Simulation summary

Calculations on Zr₆GaSb₂ in P-62m, #189 with r²SCAN yield an interband ε2 (3 eV) of 16 and an interband ε2 (5 eV) of 7.2.